Computed values

Calculations on Br3Cs2I3Sn (#160) with r2SCAN yield a density of 4.407 g cm⁻³, a mean NN distance of 3.023 Å, a cell parameter a of 8.169 Å, a c-axis length of 19.66 Å and a ⟨d⟩ from the Sn site to its 6 NNs of 2.757 Å. Calculations on a 2D sheet of ordered MoSe0.5S1.5 with PBEsol yield a conduction band minimum below the vacuum level of 4.06 eV. With rigid-ion Morse (force field), we obtain for MgO (biaxial ε∥ = -0.8%, (111) plane) an energy relative to the unstrained structure of 1.337 meV/atom and a ⟨σ∥⟩ (tension positive) of -2.848 GPa. Calculations on CHfPbSn (#156) with PBE yield a volume of 22.3 Å³ per atom. Calculations on ordered CsPbBr1.5I1.5 (#47) with SevenNet-0 (machine-learned potential) yield a Hill-averaged shear modulus GH of 6.03 GPa and a VRH-averaged elastic modulus E of 16.38 GPa. With RPBE, we obtain for V2CB (P4/mmm) a computed band gap Eg of 0.00 eV. Calculations on CN2O2Pr2 (#164) (uniaxial [11-20] strain of +0.75%) with PBEsol yield an electronic density of states near the Fermi level (within about 0.2 eV) of 1.694 states/eV per atom, a spin polarization near the Fermi level of 100 %, a max. atomic spin moment ms of 1.874 Bohr magnetons, an energy relative to the unstrained structure of -0.226 meV/atom and an applied uniaxial stress (σ > 0 for tension) of 0.898 GPa. With PBE, we obtain for ordered Hf0.5Ti0.5NiSi2 (#6) (uniaxial [100] strain of -2%) a volume of 14.3 Å³ per atom.